Calculated properties

r²SCAN predicts that a neutral Ba vacancy in BaSrZnWO6 [F-43m] (40-atom cell) has a total spin magnetic moment of the cell of 2 μB and a largest local magnetic moment (spin contribution) of 0.115 μB.
r2SCAN+rVV10 gives Ta substituting for V (4-fold site) in Sc2VO5 [I-4] (1 in 5) a total spin magnetic moment of the cell of 5 μB and a largest local magnetic moment (spin contribution) of 1.013 μB.
r2SCAN+D3(BJ) gives a Ga substitutional on Zn (Ga_Zn) in Sr3ZnPtO6 [R-3c] (1 in 4) a total spin magnetic moment of the cell of 1 μB and a largest local magnetic moment (spin contribution) of 0.279 μB.
r²SCAN gives a Rh substitutional on Zn (Rh_Zn) in LiNbO3-type ZnTiO3 (1 in 8) a total spin magnetic moment of the cell of 1 μB and a largest local magnetic moment (spin contribution) of 0.511 μB.
r²SCAN gives the neutral Rb vacancy (V_Rb) (10-fold site) in Rb2As3 [Fmmm] (30-atom cell) (remark: doubtful: the moment doesn't fit the electron count, so bands are partly filled on this k-mesh) a total spin magnetic moment of the cell of 0.704 μB and a largest local magnetic moment (spin contribution) of 0.062 μB.
r2SCAN+rVV10 predicts that a neutral Ar interstitial in MgNi2IrO6 [R3] (40-atom cell) (remark: doubtful) has a total spin magnetic moment of the cell of 6 μB and a largest local magnetic moment (spin contribution) of 1.329 μB.
r2SCAN+D3(BJ) predicts that Ti substituting for Ga in wurtzite GaAs [P63mc] (1 in 24) has a total spin magnetic moment of the cell of 1 μB and a largest local magnetic moment (spin contribution) of 0.809 μB.
r2SCAN+D3(BJ) gives an O substitutional on Cl (O_Cl) (site 3 of 3) in TiN3Cl3 [P-1] (16.7% O) a total spin magnetic moment of the cell of 1 μB and a largest local magnetic moment (spin contribution) of 0.241 μB.
LAK predicts that a vanadium substitutional on Si in 3C-SiC (12.5% V) has a total spin magnetic moment of the cell of 1 μB and a largest local magnetic moment (spin contribution) of 1.003 μB.
DD-RSH-CAM predicts that a neutral Mn-on-I antisite in Mn2GeI6 [P-31m] (27-atom cell) (remark: not the ground state) has a total spin magnetic moment of the cell of 32 μB and a largest local magnetic moment (spin contribution) of 4.664 μB.
HSE gives an In substitutional on Zn (In_Zn) (site 1 of 2) in Mg2CdZn2Te5 [P1] (1 in 6) (remark: doubtful) a total spin magnetic moment of the cell of 0.500 μB and a largest local magnetic moment (spin contribution) of 0.131 μB.
PBEsol+U predicts that a Nb substitutional on Pt (Nb_Pt) in Sr3CuPtO6 [C2/c] (1 in 4) (remark: not the ground state) has a total spin magnetic moment of the cell of 3 μB and a largest local magnetic moment (spin contribution) of 0.593 μB.
optB86b-vdW predicts that an As substitutional on O (As_O) (next to 2 Ca and 4 Sr) in Sr3CaO4 [Pm-3m] (1 in 16) has a total spin magnetic moment of the cell of 0.997 μB and a largest local magnetic moment (spin contribution) of 0.326 μB.
GGA-PBEsol predicts that a neutral H interstitial in K2NaCoN6O12 [Fm-3] (44-atom cell) (remark: doubtful: the cell isn't fully relaxed) has a total spin magnetic moment of the cell of 1 μB and a largest local magnetic moment (spin contribution) of 0.219 μB.
r²SCAN predicts that P substituting for Zn in wurtzite ZnTe [P63mc] (1 in 18) has a total spin magnetic moment of the cell of 1 μB and a largest local magnetic moment (spin contribution) of 0.467 μB.
r²SCAN predicts that a neutral Zn-on-Te antisite (site 2 of 6) in Cd3Zn5Te8 [Pmm2] (32-atom cell) (remark: doubtful) has a total spin magnetic moment of the cell of 0.250 μB and a largest local magnetic moment (spin contribution) of 0.028 μB.
r²SCAN predicts that a Ti substitutional on Ga (Ti_Ga) (site 1 of 2) in GaSe [P-6m2] (1 in 16) has a total spin magnetic moment of the cell of 1 μB and a largest local magnetic moment (spin contribution) of 0.788 μB.
GGA-PBEsol gives a Ti substitutional on Mo (Ti_Mo) (site 1 of 4) in Mo2Ru3Co2 [P3m1] (25% Ti) (remark: doubtful) a total spin magnetic moment of the cell of 4.096 μB.
rVV10 gives a neutral Mo vacancy (site 4 of 4) in Mo2S3Te [Pmm2] (24-atom cell) (remark: doubtful: the moment doesn't fit the electron count, so bands are partly filled on this k-mesh) a total spin magnetic moment of the cell of 2.247 μB and a largest local magnetic moment (spin contribution) of 0.270 μB.
r²SCAN gives a neutral F vacancy in FrRuF6 [R-3m] (24-atom cell) a total spin magnetic moment of the cell of 8 μB and a largest local magnetic moment (spin contribution) of 1.833 μB.
GGA-PBEsol predicts that the neutral Al vacancy (V_Al) (site 1 of 7) in Al7P5As2 [Cm] (42-atom cell) (remark: doubtful: the moment doesn't fit the electron count, so bands are partly filled on this k-mesh) has a total spin magnetic moment of the cell of 0.622 μB and a largest local magnetic moment (spin contribution) of 0.103 μB.
vdW-DF2 predicts that the neutral Bi vacancy (V_Bi) in BiGaO3 [P-1] (30-atom cell) has a total spin magnetic moment of the cell of 3 μB and a largest local magnetic moment (spin contribution) of 0.627 μB.
HSE12s predicts that the neutral Pd vacancy (V_Pd) (site 5 of 5) in MnPd14Ga [P4/mmm] (32-atom cell) (remark: doubtful) has a total spin magnetic moment of the cell of 16.12 μB.
GGA-PBEsol gives a vanadium substitutional on Hf in t-HfO2 (1 in 16) a total spin magnetic moment of the cell of 1 μB and a largest local magnetic moment (spin contribution) of 0.780 μB.